| Formula | System | Theory | Remark | Result |
|---|---|---|---|---|
| amorphous Ga-Zn-O with Ga:Zn = 5:1 | O atom (bonded to 3 Ga at 1.86 to 1.90 Å), defect-free quenched configuration #6 | r2SCAN with semicore states | such values missed their lab check; a learned potential made the glass | oxygen-17 quadrupolar coupling C_Q 5.74 MHz |
| a-In–Ga–Zn–O with cation ratio In:Ga:Zn = 5:1:3 | O atom (bonded to 3 In and 1 Ga at 1.87 to 2.47 Å), defect-free quenched configuration #6 | LAK on r2SCAN geometries | such values missed their lab check; a learned potential made the glass | oxygen-17 quadrupolar coupling C_Q -2.56 MHz |
| amorphous In-Ga-Zn oxide (In:Ga:Zn = 1:4:1) | O atom (bonded to 2 Ga and 1 Zn; 3.79 Å from the defect) at an O vacancy (charge +2; the missing O was bonded to 1 In, 1 Ga and 1 Zn; nearest metals Ga at 2.4 Å, Zn at 2.6 Å, In at 2.6 Å, Ga at 2.8 Å and Ga at 2.9 Å) | LAK on r2SCAN geometries | such values missed their lab check; a learned potential made the glass | oxygen-17 quadrupolar coupling C_Q 5.78 MHz |
| amorphous In-Ga-O with In:Ga = 2:1 | O atom (bonded to 1 In and 3 Ga; 3.63 Å from the defect) at an O vacancy (charge 0; the missing O was bonded to 1 In and 2 Ga; nearest metals In at 1.8 Å, Ga at 1.8 Å, Ga at 2.7 Å, Ga at 3.0 Å and In at 3.6 Å) | HSE06 on r2SCAN geometries | such values missed their lab check; a learned potential made the glass; the structure isn't a minimum in HSE06; it may ionize in a larger cell | oxygen-17 quadrupolar coupling C_Q 4.15 MHz |
| amorphous In-Ga-Zn oxide (In:Ga:Zn = 1:3:6) | O atom (bonded to 2 Ga and 2 Zn at 1.88 to 2.28 Å), defect-free, quenched sample 6 | LAK on r2SCAN geometries | such values missed their lab check; a learned potential made the glass | oxygen-17 quadrupolar coupling C_Q -2.54 MHz |
| a-In–Ga–Zn–O with cation ratio In:Ga:Zn = 4:2:3 | O atom (bonded to 1 In, 1 Ga and 1 Zn; 3.27 Å from the defect) at an O vacancy holding one H (charge -1; as H on metal; the missing O was bonded to 1 In, 1 Ga and 2 Zn; nearest metals Ga at 1.7 Å, Zn at 1.9 Å, Zn at 1.9 Å, In at 2.6 Å and Ga at 3.2 Å) | r2SCAN meta-GGA | such values missed their lab check; a learned potential made the glass; metals trap two of the electrons, and in HSE06 such forms are almost never as stable as charge +1 | oxygen-17 quadrupolar coupling C_Q 4.41 MHz; electric field gradient asymmetry parameter 0.51 |
| a-In–Ga–Zn–O with cation ratio In:Ga:Zn = 2:1:3 | O atom (bonded to 2 In, 1 Ga and 1 Zn; 2.62 Å from the defect) at interstitial H (charge -1; as a hydroxyl; nearest metals Zn at 2.6 Å, Zn at 2.6 Å, In at 2.6 Å, In at 2.8 Å and In at 2.8 Å) | HSE06 on r2SCAN geometries | such values missed their lab check; a learned potential made the glass; it may ionize in a larger cell; metals trap two of the electrons, and in HSE06 such forms are almost never as stable as charge +1; includes a lasting rearrangement of the glass | oxygen-17 quadrupolar coupling C_Q -3.43 MHz |
| amorphous In-Zn-O with In:Zn = 1:3 | O atom (bonded to 1 In and 3 Zn; 3.37 Å from the defect) at interstitial H (charge -1; as a hydroxyl; nearest metals Zn at 2.4 Å, Zn at 2.4 Å, Zn at 2.7 Å, Zn at 2.8 Å and Zn at 2.9 Å) | HSE06 on r2SCAN geometries | such values missed their lab check; a learned potential made the glass; it may ionize in a larger cell; metals trap two of the electrons, and in HSE06 such forms are almost never as stable as charge +1; includes a lasting rearrangement of the glass | oxygen-17 quadrupolar coupling C_Q -3.23 MHz |
| a-In–Ga–Zn–O with cation ratio In:Ga:Zn = 2:3:1 | O atom (bonded to 2 In and 2 Ga; 3.58 Å from the defect) at an O vacancy (charge +2; the missing O was bonded to 2 In and 2 Ga; nearest metals Ga at 2.1 Å, In at 2.3 Å, Ga at 2.4 Å, In at 2.7 Å and Ga at 3.3 Å) | LAK on r2SCAN geometries | such values missed their lab check; a learned potential made the glass | oxygen-17 quadrupolar coupling C_Q 1.77 MHz |
| amorphous Ga-Zn-O with Ga:Zn = 1:1 | O atom (of a hydroxyl; neighbours Ga at 2.05 Å (which has 3 O), Zn at 2.08 Å (4 O), Ga at 2.15 Å (5 O); H at 0.967 Å; 0.97 Å from the defect) at interstitial H (charge -1; as a hydroxyl; nearest metals Ga at 2.5 Å, Ga at 2.6 Å, Zn at 2.6 Å, Zn at 2.9 Å and Zn at 3.4 Å) | r2SCAN meta-GGA | such values missed their lab check; a learned potential made the glass; metals trap two of the electrons; includes a lasting rearrangement of the glass | oxygen-17 quadrupolar coupling C_Q -6.62 MHz; electric field gradient asymmetry parameter 0.22 |
| amorphous In-Zn oxide (In:Zn = 1:1) | O atom (bonded to 2 In and 1 Zn; 3.36 Å from the defect) at interstitial H (charge -1; as H on metal; nearest metals Zn at 1.6 Å, In at 2.0 Å, Zn at 2.4 Å, Zn at 2.7 Å and Zn at 3.1 Å) | LAK on r2SCAN geometries | such values missed their lab check; a learned potential made the glass; usually not the lowest form at this charge; includes a lasting rearrangement of the glass | oxygen-17 quadrupolar coupling C_Q 5.00 MHz |
| amorphous In-Ga-O with In:Ga = 1:2 | O atom (bonded to 1 In and 2 Ga; 2.46 Å from the defect) at an O vacancy holding one H (charge +1; as H on metal; the missing O was bonded to 3 Ga; nearest metals Ga at 1.6 Å, Ga at 2.8 Å, Ga at 2.9 Å, In at 3.1 Å and Ga at 3.5 Å) | HSE06 on r2SCAN geometries | such values missed their lab check; a learned potential made the glass | oxygen-17 quadrupolar coupling C_Q -6.23 MHz |